Calculated properties

Formula & System & Method & Remark & Lowest temperature of the ALD window (scanned from 50 to 400 °C) [°C] \\
\hline
thermal atomic layer deposition of Ir by sequential exposure of Ir(100) to (η⁵-C₅H₄Et)Ir(η⁴-1,5-C₈H₁₂) and O$_{3}$ & doses: 10 Pa for 2 s then 100 Pa for 10 s, with 5 s purges, cod: 1,5-cyclooctadiene & a mean-field microkinetic model on r2SCAN+rVV10//rev-vdW-DF2 (worse than guessing on published processes) & this model missed its lab check; the model has no sink for the precursor's carbon, so any that stays limits growth & 275 \\